We ran GGA-PBEsol on the aluminum niobium fluoride AlNbF$_{8}$ in Amm2, No. 38 and found that its D$_{calc}$ is 3.174 g/cm^3, its mean nearest-neighbour distance is 1.765 Å, its lattice parameter a is 5.733 Å, its b lattice parameter is 7.362 Å, its unit cell dimension c is 6.740 Å and its mean distance between the aluminum site and the 6 closest atoms is 2.245 Å. We ran vdW-DF-C09 on intermetallic Cr$_{3}$W$_{6}$Ta$_{2}$ in C2/m, No. 12 and found that its theoretical bandgap energy is 0.0 eV. When Zr$_{2}$GeAs$_{3}$ in P$\bar{4}$m2, No. 115 is calculated with r²SCAN, the cell volume per atom is 19 A^3/atom. We ran HSEsol on RbK5P2 in P3m1 and found that its electron effective mass is 0.18 mₑ.